Within PBEsol, Cd4Au4In3Sn [P-43m, cubic] (remark: doubtful) is found to have an energy relative to the composition-weighted average of CdAuSn and CdAuIn in their F-43m forms of -3.083 meV atom⁻¹.